Simulation summary

CrFeLi2O4 in #12 was studied in r2SCAN+U, where its ferromagnetic stabilization energy at fixed geometry equals -47.1 meV per magnetic atom, its change in E_AFM − EFM per 1% volume expansion equals 1.68 meV per magnetic atom, its ratio of magnetic moment magnitudes, parallel to antiparallel spin order equals 1.01, its excess volume ΔV/V of the FM configuration over the antiparallel configuration equals 0.57 %, its relative reduction in EFM − E_AFM at ΔV/V = +1% equals 3.6 % and its AFM stabilization energy relative to FM order at identical geometry equals 47 meV per magnetic atom.
FeZn3 in #221 was studied in r2SCAN, where its ferromagnetic stabilization energy at fixed geometry equals 44.8 meV per magnetic atom, its change in E_AFM − EFM per 1% volume expansion equals -6.66 meV per magnetic atom, its excess volume ΔV/V of the FM configuration over the antiparallel configuration equals -1.70 % and its ratio of magnetic moment magnitudes, parallel to antiparallel spin order equals 1.00.
Within r2SCAN+U, F6MnNi in #225 is found to have a ferromagnetic stabilization energy at fixed geometry of 31.9 meV per magnetic atom, a change in E_AFM − EFM per 1% volume expansion of -0.97 meV per magnetic atom, an excess volume ΔV/V of the FM configuration over the antiparallel configuration of -0.28 % and a ratio of magnetic moment magnitudes, parallel to antiparallel spin order of 1.01.
perovskite CuO3Se was studied in r2SCAN+rVV10, where its ferromagnetic stabilization energy at fixed geometry equals 7.1 meV per magnetic atom, its change in E_AFM − EFM per 1% volume expansion equals -0.15 meV per magnetic atom, its excess volume ΔV/V of the FM configuration over the antiparallel configuration equals -0.06 % and its ratio of magnetic moment magnitudes, parallel to antiparallel spin order equals 1.02.
Within r2SCAN, Co5Lu in #191 is found to have a ferromagnetic stabilization energy at fixed geometry of 107.7 meV per magnetic atom, a change in E_AFM − EFM per 1% volume expansion of -1.95 meV per magnetic atom, an excess volume ΔV/V of the FM configuration over the antiparallel configuration of -1.25 % and a ratio of magnetic moment magnitudes, parallel to antiparallel spin order of 1.07.
Ac2MnNiO6 in #148 was studied in r2SCAN+U, where its ferromagnetic stabilization energy at fixed geometry equals 46.5 meV per magnetic atom, its change in E_AFM − EFM per 1% volume expansion equals -1.13 meV per magnetic atom, its excess volume ΔV/V of the FM configuration over the antiparallel configuration equals -0.17 % and its ratio of magnetic moment magnitudes, parallel to antiparallel spin order equals 1.02.
Within r2SCAN+U, F6MnPt in #225 is found to have a ferromagnetic stabilization energy at fixed geometry of -21.5 meV per magnetic atom, a change in E_AFM − EFM per 1% volume expansion of 1.70 meV per magnetic atom, an excess volume ΔV/V of the FM configuration over the antiparallel configuration of 0.26 %, a ratio of magnetic moment magnitudes, parallel to antiparallel spin order of 1.04, a relative reduction in EFM − E_AFM at ΔV/V = +1% of 7.9 % and an AFM stabilization energy relative to FM order at identical geometry of 22 meV per magnetic atom.
Within r2SCAN, Fe5Ir3 in #229 is found to have a ferromagnetic stabilization energy at fixed geometry of 70.2 meV per magnetic atom, a change in E_AFM − EFM per 1% volume expansion of 1.92 meV per magnetic atom, an excess volume ΔV/V of the FM configuration over the antiparallel configuration of 0.97 % and a ratio of magnetic moment magnitudes, parallel to antiparallel spin order of 1.19.
Ni3O6Te in #146 was studied in r2SCAN+U, where its ferromagnetic stabilization energy at fixed geometry equals -11.0 meV per magnetic atom, its change in E_AFM − EFM per 1% volume expansion equals 0.18 meV per magnetic atom, its excess volume ΔV/V of the FM configuration over the antiparallel configuration equals 0.05 %, its ratio of magnetic moment magnitudes, parallel to antiparallel spin order equals 1.01, its relative reduction in EFM − E_AFM at ΔV/V = +1% equals 1.7 % and its AFM stabilization energy relative to FM order at identical geometry equals 11 meV per magnetic atom.
Within r2SCAN+U, KO6Si2V in #15 is found to have a ferromagnetic stabilization energy at fixed geometry of 0.7 meV per magnetic atom, a change in E_AFM − EFM per 1% volume expansion of -0.02 meV per magnetic atom, an excess volume ΔV/V of the FM configuration over the antiparallel configuration of 0.00 %, a ratio of magnetic moment magnitudes, parallel to antiparallel spin order of 1.00, an absolute change in E_AFM − EFM at ΔV/V = +1% of 0.02 meV per magnetic atom and a magnitude of the volume change needed to make the two magnetic orders degenerate of 29.1 %.
Ba2NiO6Rh in #225 was studied in r2SCAN+U, where its ferromagnetic stabilization energy at fixed geometry equals 13.0 meV per magnetic atom, its change in E_AFM − EFM per 1% volume expansion equals -0.38 meV per magnetic atom, its excess volume ΔV/V of the FM configuration over the antiparallel configuration equals -0.07 % and its ratio of magnetic moment magnitudes, parallel to antiparallel spin order equals 1.03.
F6MnPb in #225 was studied in r2SCAN+U, where its ferromagnetic stabilization energy at fixed geometry equals -94.1 meV per magnetic atom, its change in E_AFM − EFM per 1% volume expansion equals 7.55 meV per magnetic atom, its excess volume ΔV/V of the FM configuration over the antiparallel configuration equals 1.01 %, its ratio of magnetic moment magnitudes, parallel to antiparallel spin order equals 1.01, its relative reduction in EFM − E_AFM at ΔV/V = +1% equals 8.0 % and its AFM stabilization energy relative to FM order at identical geometry equals 94 meV per magnetic atom.